Simulation summary

We ran PBEsol on BaGeBr₆ (Fm3̄m) and found that its shear modulus (Hill average) is 4.82 GPa, its Young's modulus (Hill average) is 13.30 GPa, its elastic constant C11 is 48.00 GPa, its elastic constant C12 is 3.85 GPa and its elastic constant C44 is 0.36 GPa.